Al2Ba3Si2 (Immm) by r²SCAN (remark: metallic, and in good metals electrons carry most of the heat) -> carrier thermal conductivity at 300 K according to the Wiedemann–Franz law 8.3 W/m·K, ratio of bulk modulus to shear modulus 1.62, speed of sound (longitudinal) 4.17 km s⁻¹, shear wave velocity 2.43 km s⁻¹, mean acoustic wave velocity 2.69 km s⁻¹, Debye temperature (Θ_D) 253 K, lower limit of lattice thermal conductivity 0.50 W/m·K